Calculated properties

formula; symmetry; measured; theory; E_form [eV per atom]
Bi2Ir; P2_1/c; -; DFT-r2SCAN; -0.1
Ca2P4Pt2SrZn2; P-3m1; -; DFT-r2SCAN; -1.1
Ni5Be3GeSi; R3m; -; DFT-r2SCAN; -0.4
Bi12WMo3Te2O36; P1; -; DFT-PBEsol; -1.5
Al3N5ZnZr; P6_3mc; -; DFT-r2SCAN; -1.4
AsCdIn3Se4; C222_1; -; r²SCAN+rVV10; -0.6
GeO6TeZn; P321; -; DFT-r2SCAN; -1.4
CaLi16Na6P8; Fm-3m; -; r²SCAN+rVV10; -0.7
AgHoS2; R-3m; -; r²SCAN+rVV10; -1.5
Mg6O8W; Cmmm; -; DFT-r2SCAN; -2.7
NOSc3; Fddd; -; DFT-r2SCAN; -2.2
B4MgN2Sc2Ti; R-3m; -; DFT-r2SCAN; -1.2
OSc8; P-3m1; -; DFT-r2SCAN; -0.7
BiPbTe4; R-3m; -; r²SCANh; -0.2
AgAsGeO5; Pna2_1; -; r²SCAN+rVV10; -1.3
wurtzite Ge0.5Si0.5; -; -; r²SCAN+rVV10; 0.0
Ge2Ir; Fm-3m; -; r²SCAN+rVV10; -0.2
CoNaO4Pd; Imma; -; DFT-r2SCAN; -1.1
B2FeNi3; Fmm2; -; revTPSS; -0.3
As2PdTe2; R-3m; -; rev-vdW-DF2; -0.2
NbGaSi; I41/amd; -; DFT-r2SCAN; -0.5
N3ReW4; P3m1; -; DFT-r2SCAN; -0.3
O6Sn2Th; C2/m; -; DFT-HSE06; -2.4
luzonite-type In0.25Ga0.75P; -; -; DFT-r2SCAN; -0.5
C4CaLa; I4_1/amd; -; DFT-r2SCAN; -0.2
KI (potassium iodide); Cmcm; KI (Fm-3m): formation enthalpy = -327.9 kJ/mol (298 K); DFT-r2SCAN; -1.7
AsAuCu3; P4/nmm; -; r²SCAN+D4; 0.1
NaSc3S4; R-3m; -; DFT-PBEsol; -1.9
AsLiMg2S4Sc2; C2/m; -; r²SCAN+rVV10; -1.7
Cs3LiF4; R-3c; -; r²SCAN+rVV10; -3.0
Na2S3Zr; C2/m; -; B3LYP; -1.7
HgSb3Zn2; P2_1/c; -; DFT-r2SCAN; 0.0